Simulation summary

r2SCAN meta-GGA gives Ag5TeO6 (#12) a mean Bader basin volume V_Bader of Ag of 17.1 Å^3, a mean Bader basin volume V_Bader of Te of 8.8 Å^3 and a mean Bader basin volume V_Bader of O of 11.4 Å^3.
r2SCAN+SOC gives Sn2Ge2O7 (#2) a valence-band spin splitting Δv of 0.00 meV, a valence-band spin-splitting constant of 0.00 eV Å, a spin splitting ΔCB of 0.00 meV and a conduction-band spin-splitting coefficient α of 0.00 eV Å.
r2SCAN+U predicts that CeIn3Br6 (#14) has an atomic volume of 37.0 Å³ per atom.
r2SCAN meta-GGA gives Y2IrAuAl4 (Amm2) an average Y Bader charge of 1.66 e, an average Ir Bader charge of -4.34 e, an average Au Bader charge of -3.42 e and an average Al Bader charge of 1.11 e.